DFT results

Formula; Space group; System; Functional; Frequency below which heat is carried in 100 nm grains (50%) [cm-1]; Frequency below which heat is carried in 100 nm grains (90%) [cm-1]
cubic Mg6MnS8; Fm-3m, No. 225; at a temperature of 300 K; r2SCAN meta-GGA; 112; 253